Simulation summary

Compound  System  Functional  Remark  ε(+1/0) − E_VBM, InP [eV]
P on In's site near the interface of Al2O3 on In-terminated InP(001)  0.4 Å into the InP from interface 1, the upper cation-terminated (001) face of InP against Al2O3, at a site bonded to 3 O + 2 P  r²SCAN  one site in one model; a metastable level in HSE06; a charge may be bound only by the small cell; the same calculation in HSE06 missed its lab check  0.36